Zr4GaC2 (Cmcm, No. 63) was studied in r2SCAN, where its single-crystal elastic constant C44 equals 88.0 GPa, its single-crystal elastic constant C55 equals 117 GPa and its single-crystal elastic constant C66 equals 141 GPa. Ti6As2O (C2/m, No. 12) was studied in r2SCAN, where its bulk elastic modulus equals 158 GPa. Y4TiCo5 (P4/mmm, No. 123) was studied in r2SCAN, where its average QTAIM atomic volume of Y equals 15.4 Å3, its average QTAIM atomic volume of Ti equals 11.6 Å3 and its average QTAIM atomic volume of Co equals 21.5 Å3. Within r2SCAN, Ac3Ni2GaO9 (P-3m1) is found to have a Curie temperature TC of 378 K, a TMF of 841 K, a Weiss temperature θW of 841 K and an energy span of the magnon dispersion of 1000 meV. MoRhPt2 (I-4m2, No. 119) was studied in r2SCAN, where its interband ε2 at 3 eV equals 31 and its interband ε2 at 5 eV equals 6.7. Within r2SCAN, La2NiPt3Zn4 (P-4m2) is found to have a formation energy of -0.75 eV per atom. Within r2SCAN, Hf3CoCu2Al3 (P-62m) is found to have an average net Bader charge per Hf atom of 1.48 e, an average net Bader charge per Co atom of -3.36 e, an average net Bader charge per Cu atom of -2.33 e and an average net Bader charge per Al atom of 1.20 e. Within r2SCAN, Sc5ZrIn3 (P63/mcm, No. 193) is found to have an In quadrupolar coupling constant CQ (absolute value) of 69.3 MHz and a highest pure quadrupole resonance frequency of indium of 11.3 MHz.